- Zr3Ru3VSi2 (space group P-62m), (10-10) surface, 17.2 Å film: DFT-PBE surface energy 2.54 J m-2